At the transition-state theory on rev-vdW-DF2//r2SCAN+rVV10 level, the reaction Co(CO)2* + H2 → Co(CO)(H2)* + CO on a-SiO$_{2}$ at 4.1 OH nm⁻² with surface-bound O-Co(CO)$_{2}$* from the CpCo(CO)2 + O-H* ligand-exchange step with cyclopentadiene elimination (1.45 nm² cell, gas at 10 Pa) (remark: not checked against measurements; a lower path may exist; no saddle was found; one patch of a glass that a learned potential made; the precursor's own reaction is doubtful; the slab has a lower form) shows a log10 of the reaction probability at 250 °C of -13.6.

According to transition-state theory on rev-vdW-DF2//r2SCAN+rVV10, the reaction [C4H9S]* + ZnEt2 → Et* + [C4H9S]ZnEt (ZnEt2 = diethylzinc) at a full inhibitor layer of butanethiol (bound by BuSH → C4H9S* + ½ H2; 5.6 per nm²) on pristine TiN(100) (1.78 nm² cell, gas at 10 Pa) (remark: not checked against measurements; from a constrained structure, not a true saddle; the products lie above the transition state; the reference layer relaxed to a lower form; the top may be a constrained point on the way into the layer; with estimated vibrations) has a log10 of the reaction probability at 250 °C of -20.9.

At the transition-state theory on optB88-vdW//r2SCAN+rVV10 level, the reaction [C8H17O3P]H* + MoCl5 → [C8H17O3P]MoCl4* + HCl at a full inhibitor layer of octylphosphonic acid (bound by OctPO3H2 → PC8H18O3* + ½ H2; 5.9 per nm²), less one molecule per cell, on bare Mo(110) (1.54 nm² cell, gas at 10 Pa) (remark: not checked against measurements; a higher saddle may lie on the way; each molecule is taken to wait as the bound ion; from a constrained structure, not a true saddle; the reference layer relaxed to a lower form; with estimated vibrations) shows a log10 of the reaction probability at 400 °C of -6.5.

At the transition-state theory on rev-vdW-DF2//r2SCAN+rVV10 level, the reaction AlH3(NMe3) → AlH2(NMe3)* + H* (AlH3(NMe3) = trihydrido(trimethylamine)aluminium) at a full inhibitor layer of (dimethylamino)trimethylsilane (bound by SiMe3(NMe2) → SiC5H14N* + ½ H2; 1.9 per nm²), less one molecule per cell, on Ru(0001) (clean surface) (1.57 nm² cell, gas at 10 Pa) (remark: not checked against measurements; an unconfirmed saddle; with estimated vibrations) shows a log10 of the reaction probability at 250 °C of 0.0.

At the transition-state theory on r2SCAN+rVV10 level, the reaction [C4H9S]* + MoO2Cl2 → Cl* + [C4H9S]MoO2Cl at a full inhibitor layer of butanethiol (bound by BuSH + OH* → C4H9S* + H2O; 3.8 per nm²) on hydroxylated monoclinic HfO2(-111), with 2.3 terminal OH and 2.3 bridging OH per nm² (1.31 nm² cell, gas at 10 Pa) (remark: not checked against measurements; a higher saddle may lie on the way; no saddle was found; the products lie above the transition state; with estimated vibrations) shows a log10 of the reaction probability at 400 °C of -1.3.